| Crystal | Method | Remark | Result |
|---|---|---|---|
| CdSnP2(101)/AgInS2(101) heterojunction, lattice match 2 | r2SCAN+rVV10 with HSE06 band edges | this method missed its lab check | valence band offset E_v(CdSnP2) − E_v(AgInS2) 0.49 eV; conduction band offset E_c(CdSnP2) − E_c(AgInS2) 0.24 eV |
| Cmc21 Zn2PN3(100) on Cmc21 Si2N2O(110) | r2SCAN+rVV10 with HSE06 band edges | - | valence band offset E_v(Zn2PN3) − E_v(Si2N2O) 0.68 eV; conduction band offset E_c(Zn2PN3) − E_c(Si2N2O) -1.76 eV |
| AgInTe2(110)/InSb(110) heterojunction | r2SCAN+rVV10 with HSE06 band edges | not checked against measurements | valence band offset E_v(AgInTe2) − E_v(InSb) -0.41 eV; conduction band offset E_c(AgInTe2) − E_c(InSb) 0.29 eV |
| PbSe(111)/Zn2SiO4(21-31) heterojunction | r2SCAN+rVV10 with HSE06 band edges | - | valence band offset E_v(PbSe) − E_v(Zn2SiO4) 3.31 eV |
| cubic BN(110)/InTaO4(110) heterojunction | r2SCAN+rVV10 with HSE06 band edges | - | valence band offset E_v(BN) − E_v(InTaO4) 1.06 eV; conduction band offset E_c(BN) − E_c(InTaO4) 1.50 eV |
| NaYS2(10-14)/LaCuOS(001) heterojunction | r2SCAN+rVV10 with HSE06 band edges | - | valence band offset E_v(NaYS2) − E_v(LaCuOS) -1.29 eV; conduction band offset E_c(NaYS2) − E_c(LaCuOS) -0.96 eV |
| cubic GeTe(100)/GaS(0001) heterojunction | r2SCAN+rVV10 with HSE06 band edges | - | valence band offset E_v(GeTe) − E_v(GaS) 1.71 eV; conduction band offset E_c(GeTe) − E_c(GaS) -0.29 eV |
| InGaSb2(112) [zincblende (110)]/Y2O3(110) heterojunction | r2SCAN+rVV10 with HSE06 band edges | - | valence band offset E_v(InGaSb2) − E_v(Y2O3) 3.11 eV; conduction band offset E_c(InGaSb2) − E_c(Y2O3) -2.46 eV |
| MgO(100)/ErAuSn(100) heterojunction | r2SCAN+rVV10 with HSE06 band edges | 4f levels left out | valence band offset E_v(MgO) − E_v(ErAuSn) -3.45 eV; conduction band offset E_c(MgO) − E_c(ErAuSn) 3.22 eV |
| AlInN2(110) [wurtzite (10-10)]/monoclinic HfO2(10-1) heterojunction | r2SCAN+rVV10 with HSE06 band edges | - | valence band offset E_v(AlInN2) − E_v(HfO2) 1.02 eV; conduction band offset E_c(AlInN2) − E_c(HfO2) -2.13 eV |
| R-3c Ga2O3(10-11) on Fm-3m YN(100) | r2SCAN+rVV10 with HSE06 band edges | - | valence band offset E_v(Ga2O3) − E_v(YN) -2.38 eV; conduction band offset E_c(Ga2O3) − E_c(YN) 1.19 eV |
| MgSe(100)/AlGaAs2(100) [zincblende (110)] heterojunction | r2SCAN+rVV10 with HSE06 band edges | - | valence band offset E_v(MgSe) − E_v(AlGaAs2) -1.59 eV; conduction band offset E_c(MgSe) − E_c(AlGaAs2) -0.80 eV |
| F-43m CdTe(100) on I-42d ZnSnSb2(100), fit 3 | r2SCAN+rVV10 with HSE06 band edges | not checked against measurements | valence band offset E_v(CdTe) − E_v(ZnSnSb2) -1.10 eV; conduction band offset E_c(CdTe) − E_c(ZnSnSb2) -0.17 eV |
| MgF2(110)/TcP3(100) heterojunction | r2SCAN+rVV10 with HSE06 band edges | - | valence band offset E_v(MgF2) − E_v(TcP3) -5.92 eV; conduction band offset E_c(MgF2) − E_c(TcP3) 2.76 eV |
| LiCoO2(0001)/Si2N2O(100) heterojunction | r2SCAN+rVV10 with HSE06 band edges | - | valence band offset E_v(LiCoO2) − E_v(Si2N2O) 1.82 eV; conduction band offset E_c(LiCoO2) − E_c(Si2N2O) -0.58 eV |
| HfS3(001)/Cu2ZnSiTe4(001) heterojunction | r2SCAN+rVV10 with HSE06 band edges | - | valence band offset E_v(HfS3) − E_v(Cu2ZnSiTe4) -1.55 eV; conduction band offset E_c(HfS3) − E_c(Cu2ZnSiTe4) -0.49 eV |
| I-42d ZnGeAs2(110) on I-42d CuInSe2(110) | r2SCAN+rVV10 with HSE06 band edges | not checked against measurements | valence band offset E_v(ZnGeAs2) − E_v(CuInSe2) 0.38 eV; conduction band offset E_c(ZnGeAs2) − E_c(CuInSe2) 0.66 eV |
| RbTbSe2(10-14)/BeO2H2(101) heterojunction | r2SCAN+rVV10 with HSE06 band edges | 4f levels left out | valence band offset E_v(RbTbSe2) − E_v(BeO2H2) 4.06 eV; conduction band offset E_c(RbTbSe2) − E_c(BeO2H2) -1.01 eV |
| ZnPdF6(0001)/WSe2(0001) heterojunction | r2SCAN+rVV10 with HSE06 band edges | - | valence band offset E_v(ZnPdF6) − E_v(WSe2) -3.40 eV; conduction band offset E_c(ZnPdF6) − E_c(WSe2) -0.92 eV |
| InGaSb2(001) [zincblende (100)]/HgCdTe2(001) [zincblende (100)] heterojunction, lattice match 2 | r2SCAN+rVV10 | not checked against measurements | valence band offset E_v(InGaSb2) − E_v(HgCdTe2) 0.27 eV; conduction band offset E_c(InGaSb2) − E_c(HgCdTe2) 0.07 eV |
| Fm-3m ZrO2(111) on Cmc21 Ag2GeS3(100) | r2SCAN+rVV10 with HSE06 band edges | - | valence band offset E_v(ZrO2) − E_v(Ag2GeS3) -1.97 eV; conduction band offset E_c(ZrO2) − E_c(Ag2GeS3) 1.40 eV |
| BeO(10-10)/InS(010) heterojunction | r2SCAN+rVV10 with HSE06 band edges | - | valence band offset E_v(BeO) − E_v(InS) -3.09 eV; conduction band offset E_c(BeO) − E_c(InS) 4.62 eV |
| rhombohedral MoS2(0001)/PtS(112) heterojunction | r2SCAN+rVV10 with HSE06 band edges | - | valence band offset E_v(MoS2) − E_v(PtS) -0.16 eV; conduction band offset E_c(MoS2) − E_c(PtS) -0.32 eV |
| F-43m AlP(110) on F-43m CuCl(110) | r2SCAN+rVV10 | this method missed its lab check | valence band offset E_v(AlP) − E_v(CuCl) -0.57 eV; conduction band offset E_c(AlP) − E_c(CuCl) 0.42 eV |